Computed values

Task: estimate the ωB97X-D3(BJ) result for the gas-phase oxidative addition Ru(PhEt) + SiHCl3 → RuH(SiCl3)(PhEt) (PhEt: ethylbenzene) (remark: an atom bridges the metal and another atom in the product).
Answer: interatomic distance of the former Si–H bond in the product 2.26 Å, Si-H Mayer BO (cleaved bond, product) 0.15, product Ru-Si bond length (bond formed by the reaction) 2.21 Å, product Mayer bond order for the newly created Ru–Si bond 0.99, product Ru-H bond length (bond formed by the reaction) 1.60 Å and product Mayer bond order for the newly created Ru–H bond 0.79